Calculated properties

[r2SCAN+SOC] Cd5AuAg2 in No. 71 (remark: doubtful: it includes the strain energy of another functional's geometry): mixing energy relative to Au3Ag and Cd3Ag in the Cmmm structure = -67.23 meV/atom